DFT results

With DFT (r2SCAN), we obtain for PtNi3Al4 (Cmmm) a density of states within about 0.2 eV of the Fermi level of 0.368 states/eV per atom.